{"compound": "A-lanthanum(III) oxide", "system": "Zr–O complex (Zr(La)–O(i)), charge +1, on the O site with 6 La at 2.73 Å, atom: Zr with 6 O at 2.08 to 2.27 Å, part of the defect", "method": "PBEsol ΔSCF on r2SCAN geometries", "remark": "such values missed their lab check, which had only other elements", "Zr 3d core-level binding energy shift relative to substitutional Zr on the La site in charge state +1 [eV]": -0.04}